Calculated properties

Within HSE06, Sr2PbSe3 [P-3m1] is found to have a theoretical VBM–CBM gap of 2.37 eV.

Within LDA, rhombohedral Ga₃InP₃Sb [R3m, #160] (+1% (0001) biaxial strain, out-of-plane dimension fixed) is found to have a strain energy of 2.469 meV atom⁻¹ and an average of the two in-plane principal stresses (tension taken as positive) of 1.679 GPa.

cubic RhRuFeGe [F4̄3m, #216] was studied in PBEsol, where its Debye characteristic temperature from elastic data equals 416.9 K.

MgBeSe2 [I-42d] was studied in PET-OMAD-S (machine-learned potential), where its bulk modulus equals 59 GPa.

Within HSE06, orthorhombic MgLi₂BrCl₃ [Amm2, #38] is found to have a highest Γ-point phonon frequency of the simulation cell of 368.1 cm⁻¹ and an energy relative to the composition-weighted average of Li₂MgBr₄ and Li₂MgCl₄ in their Cmmm forms of 6.366 meV atom⁻¹.

Within PET-OMAD-S+D3(BJ) (machine-learned potential), monoclinic Au₃AgC₄N₄S₄ [Pm, #6] (remark: doubtful: the cell and its end members may not have kept one structure) is found to have an energy relative to the composition-weighted average of AgCNS and AuCNS in their Pnnm forms of 2.756 meV atom⁻¹.

Within PBEsol, hexagonal Ni₂Y₂Te [P6̄m2, #187] is found to have a cell volume per atom of 21.5 Å³/atom.

Within MACE-MPA-0 (machine-learned potential), rhombohedral VAg₃S₃Se [R3m, #160] (remark: without LO-TO splitting) is found to have a maximum zone-center phonon frequency (no LO-TO splitting) of 402 cm⁻¹.

tetragonal ZnCr₂ [I4/mmm, #139] was studied in r²SCAN (remark: not the ground state; doubtful; without LO-TO splitting), where its maximum zone-center phonon frequency (no LO-TO splitting) equals 312 cm⁻¹.

Within r2SCAN+D3(BJ), CuCdVO4 [Cmcm] (remark: doubtful) is found to have an average ε∞ of 5.889 and a long-wavelength index of refraction (isotropic average) of 2.427.

SrInCuS3 [Cmcm] was studied in r²SCAN, where its Voigt–Reuss–Hill shear modulus equals 19.98 GPa, its modulus of elasticity (Hill average) equals 53.96 GPa, its Hill-averaged Poisson ratio equals 0.350, its longitudinal sound speed in the polycrystalline material equals 4.245 km/s and its isotropic aggregate VS equals 2.039 km/s.

Within HISS, tetragonal Co₂TaMg [P4/mmm, #123] (+1.6% (001) biaxial strain, out-of-plane dimension fixed) (remark: doubtful) is found to have a strain energy of 6.789 meV atom⁻¹ and an average of the two in-plane principal stresses (tension taken as positive) of 4.404 GPa.